First-principles data

## CsHSe (space group P21/m, monoclinic)
PET-OMAD-S (machine-learned potential) results
formation enthalpy: -0.72 eV/atom
lab value: CsHSe (Pm-3m): formation enthalpy = -36.7 kcal/mol (298 K)

## TiSn2O6 (space group P-31m)
RPA@r2SCAN results
formation enthalpy: -2.20 eV/atom

## Zr6WPt (space group I4/mmm, tetragonal)
LDA results
remark: doubtful: it includes the strain energy of another functional's geometry
formation enthalpy: -0.20 eV/atom

## V3ZrS5Te3 (space group P3m1, trigonal)
BEEF-vdW results
formation enthalpy: -0.79 eV/atom

## SrAu2Sn2 (space group P21/m, monoclinic)
r²SCAN results
formation enthalpy: -0.59 eV/atom

## Ir10NiPt (space group I4/mmm, tetragonal)
SevenNet-0 (machine-learned potential) results
formation enthalpy: 0.02 eV/atom

## WNb2VC4 (space group Pmm2, orthorhombic)
HSE06 results
remark: doubtful: it includes the strain energy of another functional's geometry
formation enthalpy: -0.15 eV/atom

## Nb2Ti2GeSi (space group P4mm)
r²SCAN results
formation enthalpy: -0.61 eV/atom

## LuZr3 (space group P4/mmm)
PBEsol results
formation enthalpy: 0.07 eV/atom

## HgAs2 (space group Fmmm, orthorhombic)
rev-vdW-DF2 results
formation enthalpy: 0.27 eV/atom

## Mg4Pd2SnGe (space group P-6m2)
optB88-vdW results
remark: doubtful: it includes the strain energy of another functional's geometry
formation enthalpy: -0.41 eV/atom

## Ba2AgPO6 (space group I4/m, tetragonal)
r2SCAN+rVV10 results
remark: doubtful: it includes the strain energy of another functional's geometry
formation enthalpy: -2.06 eV/atom

## Sn3PbS8 (space group R-3, rhombohedral)
PBEsol results
formation enthalpy: -0.25 eV/atom

## ordered NbRh2Zn0.5Hg0.5 (space group Cmmm, orthorhombic)
HSE06 results
formation enthalpy: -0.57 eV/atom

## HfAlC2 (space group P4/mmm, tetragonal)
LDA results
formation enthalpy: -0.07 eV/atom

## B3N2Sb (space group P-4m2)
PBEsol results
formation enthalpy: -0.12 eV/atom